Simulation summary

Na3Li3Sb2 (P-4m2) by r²SCAN+rVV10 => E_f -0.64 eV/atom
iron nickel boride FeNi2B (Pnma), (1 1 0) surface plane by RPBE => RPBE adsorption energy of H -0.48 eV, energy of adsorption of OH (GGA-RPBE) -0.61 eV, H adsorption energy minus OH adsorption energy (RPBE) 0.13 eV
Bi8As8O23 (P1), neutral Bi vacancy by r²SCAN+rVV10 => total magnetic moment change ΔM upon vacancy formation 1 μ_B
BaAu2O4 (I41/a) by an optimally tuned hybrid (PBE-based) => optimally tuned short-range exact-exchange fraction 18.9 %, second central moment of the Wannier function used in the tuning procedure 1.23 Å²
CuBTe (Fm-3) by r²SCAN+rVV10 => total magnetic moment per atom 0.00 Bohr magnetons per atom
ordered AlSb0.5As0.5 (C2), point defect H_i by r²SCAN+rVV10, against HSE06's band edges => deepest defect level measured from the nearest band edge 0.61 eV, EC − ED 1.17 eV, acceptor ionization energy 0.61 eV, ΔE_form(H_i, q = +1) at the VBM 1.20 eV
BeTe (P42/mnm) by r²SCAN+rVV10 => cell volume per atom 23.5 A^3/atom
hafnium tungsten carbide HfW3C4 (R3m) by r2SCAN => calculated bandgap energy 0.00 eV
Cd3ZnTe4 (P-43m), (110) surface by r2SCAN => γ_surf 0.27 J/m2
Ta4SbS (Pmma) by r2SCAN => total magnetic moment per atom 0.00 Bohr magnetons per atom
Ca4PbO5 (C2/m) by HSE06 => total magnetic moment per atom 0.00 Bohr magnetons per atom
scandium titanium tungsten nitride Sc4Ti15WN20 (P4/m) by r2SCAN => cell volume per atom 9.8 A^3/atom
La2GaAl3 (R-3m), (0001) surface by RPBE => energy of adsorption of NH (GGA-RPBE) -0.14 eV, energy of adsorption of NH2 (GGA-RPBE) -0.57 eV, E_ads(NH) − E_ads(NH2) (RPBE) 0.43 eV
Ruddlesden–Popper In2La2BaO7 by HSE06 => E_f -2.61 eV/atom
NaCa3CeV3O13 (P-1) by r²SCAN+U => E_f -2.97 eV/atom
tin silicide SnSi23 (P3m1) by r2SCAN => shear modulus 66 GPa, tensile modulus 159 GPa
Cr2Al3SiC (Fd-3m), (311) surface by PBEsol => γ_surf 0.75 J/m2
cesium indium gallium selenide Cs2InGaSe4 (C2), (1 1 0) surface plane by r2SCAN => γ_surf 0.11 J/m2
Fe7ZnSi4O16 (Cm) by r²SCAN+U => largest atomic magnetic moment 3.49 μ_B, Js 0.15 T, E(lowest non-FM order) − E(FM) -14 meV per magnetic atom
copper vanadium selenide (I-42m) by r2SCAN => cell volume per atom 20.7 A^3/atom
cesium yttrium hydride CsYH4 (P4/mbm) by r²SCAN+U ΔSCF, scaled to measurement (remark: in a strongly distorted host) => estimated lowest 4f→5d absorption energy of Ce³⁺ 2.43 eV
Li2PtGa intermetallic (P63/mmc) by r2SCAN => calculated bandgap energy 0.00 eV
InBO2 (P41) by r2SCAN => ρ_calc 4.30 g/cm^3, ΔE vs. competing phases 76 meV/atom, cohesion energy 5.50 eV/atom
MnCo intermetallic (Cmmm) by r2SCAN => ρ_calc 7.73 g/cm^3, ΔE vs. competing phases 50 meV/atom, cohesion energy 4.12 eV/atom, total DOS at the Fermi energy 0.44 per eV per atom
MnAu3Pb2Sn2 intermetallic (P-3m1) by r2SCAN => cell volume per atom 23.6 A^3/atom
sodium tantalum nitride Na2Ta5N8 (P2/c), (2 0 1) surface plane by r2SCAN => γ_surf 1.14 J/m2
orthorhombic perovskite gadolinium orthogallate by PET-OMat corrected by r²SCAN, by classical dynamics => Arrhenius barrier E_act for O diffusion at a vacancy fraction of 2% on O sites, by MD with a DFT-corrected force field 0.48 eV, log₁₀ of the oxygen self-diffusion coefficient (or its upper limit) from molecular dynamics with a DFT-corrected interatomic potential at 1200 K with 2% of O sites vacant -6.42 cm²/s, base-10 logarithm of the partial ionic conductivity of oxygen at 1200 K with 2% of O sites unoccupied (value or upper bound) -0.64 log₁₀ of S/cm
Zn5Sb4O15 (P3c1) by r2SCAN => bulk modulus B0 191 GPa
MgPH (C2) by r2SCAN => E_f -0.45 eV/atom
β-zinc(II) oxalate, point defect He_i by r2SCAN => binding energy for single-He insertion -0.56 eV, relaxation volume Ω_rel of an interstitial helium atom 13.9 Å^3, change in the cell's net magnetic moment due to a single helium interstitial 0.00 μ_B
antifluorite dirubidium selenide (Fm-3m) by r²SCAN+rVV10 => bulk modulus B0 16 GPa
barium iridium niobium oxide Ba2IrNbO6 (Fm-3m) by r2SCAN => E_f -2.62 eV/atom